Calculated properties

C2H6/ScSi(010) (Sc/Si-terminated, axis convention c < a < b) was studied in RPBE//rev-vdW-DF2 (remark: the same calculation in rev-vdW-DF2 missed its lab check), where its ΔE_ads (negative for stable adsorption) equals 0.07 eV and its E_form using CH4 gas and H2 gas as references equals 0.90 eV.
The reaction P-O + CH3OH → P-OCH3 + H-O of one molecule with one P-O bond in amorphous phosphosilicate with a 1:8 phosphorus-to-silicon atom ratio (represented by Si32P4O74) (at one P–O–P linkage of 132°, 1.59 Å breaking bond selected for a low-energy final state, target P bonded to 4 O, leaving O to 2 P) was studied in rev-vdW-DF2 on r2SCAN+rVV10 geometries (remark: not checked against measurements; the glass is a bond-switching model), where its pre-reactive complex energy relative to the separated reactants (free molecule and empty glass) equals 0.06 eV.
a CuInP2S6-type monolayer of CuBiP2Se6 (relaxed from a polar start, dipole pointing up) was studied in r2SCAN+rVV10 (remark: not checked against measurements; another form is lower than the polar one), where its d_min(Bi–Se) for Bi with CN = 6 equals 2.90 angstrom, its maximum Bi–Se bond length for Bi with coordination number 6 equals 3.01 angstrom and its Cu–Se separation, Cu with coordination 3 equals 2.35 angstrom.
*CHCHCCHO + *O → *CHCHCCO + *OH on Ir(100) was studied in r2SCAN+rVV10//rev-vdW-DF2 (remark: the same calculation in rev-vdW-DF2 missed its lab check), where its energy barrier measured from the isolated adsorbed reactants equals 1.73 eV.
The reaction Ge-Se + HCl → Ge-Cl + H-Se of one molecule with one Ge-Se bond in GeSe2 (amorphous) (single 2.44 Å bond picked for low TS energy, attacked Ge 2-fold coordinated by Se, leaving Se 2-fold coordinated by Ge, bond angle at that Se 94°) was studied in PBE0-D3(BJ) on r2SCAN+rVV10 geometries (remark: not checked against measurements; a learned potential made the glass), where its pre-reactive complex energy relative to the separated reactants (free molecule and empty glass) equals -0.26 eV.
the H2O2 adsorption complex on clean Cu(100) (coverage 0.99 × 10¹⁴ cm⁻², molecular state) was studied in r2SCAN+rVV10 (remark: at best metastable, as a reacted form is lower in r2SCAN+rVV10), where its substrate deformation energy E_def,sub equals 0.04 eV, its E_def(adsorbate) equals 0.07 eV, its ΔE_int of the deformed adsorbate and slab equals -0.73 eV, its E_ads,nl (nonlocal dispersion part of the adsorption energy) equals -0.20 eV, its ZPE change on adsorption equals 0.00 eV and its harmonic wavenumber of the highest-frequency adsorbate mode equals 3627 cm⁻¹.
The reaction Si-O + NH3 → Si-NH2 + H-O of one molecule with one Si-O bond in La2Si2O7 (amorphous) (at a representative 1.71 Å Si–O bond, with the attacked Si coordinated by 4 O, and the leaving O by 2 Si and 1 La at 88° and 127° to that bond) was studied in transition-state theory on r2SCAN+rVV10 (remark: not checked against measurements; a learned potential made the glass; other bonds change too; may be several orders of magnitude too high; the search is unsure in glasses with a metal; the highest of 2 saddles; rough, as the saddle's unstable mode wasn't resolved; includes a lasting rearrangement of the glass; a higher saddle may lie on the way; no tunnelling or back reaction), where its log10 of the reaction rate per bond in s⁻¹ at 25 °C, in equilibrium with the gas at 1 bar equals -29.9.
The band of the symmetric Hf-C stretch of CH bonded to two C and Hf (mixed with the skeletal bend at Hf bonded to five C and three O; one mode per cell) at the reacting site before the step O-Hf(C5H5)(OH)2* + H2O → O-Hf(OH)3* + CpH (earlier: HfCp(NMe2)3 binds at O-H and loses NMe2 as HNMe2, then H2O replaces the grafted group's NMe2 with OH, releasing HNMe2 (twice)) on α-cristobalite SiO2(101) with 4.9 single silanols per nm² (1.6 nm² cell) was studied in r2SCAN+rVV10, where its average bond length for the stretching mode equals 2.505 angstrom and its interatomic force constant along the bond axis, from the Cartesian Hessian equals 3.2 eV/Å².